Task: estimate the harmonic transition-state theory on RPBE//rev-vdW-DF2 result for the reaction AlI2* → AlI* + I* on Al-terminated Al3Ta(110).
Answer: log10 kf(200 °C) in s⁻¹ 8.4, log10 kf(300 °C) in s⁻¹ 9.1 and log10 kf(400 °C) in s⁻¹ 9.5

Task: estimate the harmonic transition-state theory on r2SCAN+rVV10//rev-vdW-DF2 result for the reaction SiBr2N(CH3)2* → SiBrN(CH3)2* + Br* on Si-terminated ZrSi2(021) (axes c < a < b) (remark: the same calculation in rev-vdW-DF2 missed its lab check on barriers; no saddle, as the path falls straight to the products).
Answer: log10 kf(200 °C) in s⁻¹ 10.8, log10 kf(300 °C) in s⁻¹ 11.1, log10 kf(400 °C) in s⁻¹ 11.4 and common logarithm of the rate constant of the back reaction in s⁻¹ per site, at 300 °C and unit coverages 3.1

Task: estimate the harmonic transition-state theory on RPBE//rev-vdW-DF2 result for the reaction TiBr4* + AlH3* → AlH3Br* + TiBr3* on Al-terminated γ-TiAl(110) (remark: a lower path, on which other bonds change too, may exist).
Answer: lg(kf/s⁻¹) at 200 °C, site-normalised, unit coverages 3.1, lg(kf/s⁻¹) at 300 °C, site-normalised, unit coverages 4.8 and lg(kf/s⁻¹) at 400 °C, site-normalised, unit coverages 6.1

Task: estimate the harmonic transition-state theory on RPBE//rev-vdW-DF2 result for the fragmentation of surface-bound Co(CH3N(CH2)CH2CH2N(CH3)CH3) into adsorbed atomic cobalt and adsorbed CH3N(CH2)CH2CH2N(CH3)CH3 on the silicon-terminated CoSi2(111) facet.
Answer: log10 kf(200 °C) in s⁻¹ 4.6, log10 kf(300 °C) in s⁻¹ 6.1, log10 kf(400 °C) in s⁻¹ 7.1 and common logarithm of the rate constant of the back reaction in s⁻¹ per site, at 300 °C and unit coverages 10.4

Q: What does harmonic transition-state theory on rev-vdW-DF2 give for the reaction Ni(acac)* → Ni* + acac* on Ni(111) (acac: acetylacetonate) (remark: this method missed its lab check on barriers)?
A: The log10 kf(200 °C) in s⁻¹ is 4.5, the log10 kf(300 °C) in s⁻¹ is 5.6, the log10 kf(400 °C) in s⁻¹ is 6.5 and the common logarithm of the rate constant of the back reaction in s⁻¹ per site, at 300 °C and unit coverages is 9.9.

Q: What does harmonic transition-state theory on rev-vdW-DF2 give for Br atom transfer from adsorbed Al(CH3)BrCl to the Al-terminated Al3Ti(110) surface, leaving Al(CH3)Cl* (remark: this method missed its lab check on barriers)?
A: The log10 kf(200 °C) in s⁻¹ is 11.2, the log10 kf(300 °C) in s⁻¹ is 11.4, the log10 kf(400 °C) in s⁻¹ is 11.6, the common logarithm of the rate constant of the back reaction in s⁻¹ per site, at 300 °C and unit coverages is 12.3 and the log10 of the fraction of gas-phase collisions with the surface that lead to reaction at 300 °C is 0.0.

Task: estimate the harmonic transition-state theory on optB88-vdW//rev-vdW-DF2 result for the step c-[CH2CHCHCHCH2CHCHCH](ad) → c-[CH2CHCHCHCHCHCHCH](ad) + H(ad) on the Si-terminated (011) facet of PtSi (b < a < c) (remark: the same calculation in rev-vdW-DF2 missed its lab check on barriers).
Answer: log10 kf(200 °C) in s⁻¹ 5.1, log10 kf(300 °C) in s⁻¹ 6.5, log10 kf(400 °C) in s⁻¹ 7.4 and common logarithm of the rate constant of the back reaction in s⁻¹ per site, at 300 °C and unit coverages 7.1

Q: What does harmonic transition-state theory on r2SCAN+rVV10//rev-vdW-DF2 give for the dissociation of adsorbed MoOBr into adsorbed MoO and Br on Mo(321) (remark: the same calculation in rev-vdW-DF2 missed its lab check on barriers)?
A: The log10 kf(200 °C) in s⁻¹ is 12.2, the log10 kf(300 °C) in s⁻¹ is 12.2, the log10 kf(400 °C) in s⁻¹ is 12.2 and the common logarithm of the rate constant of the back reaction in s⁻¹ per site, at 300 °C and unit coverages is 8.8.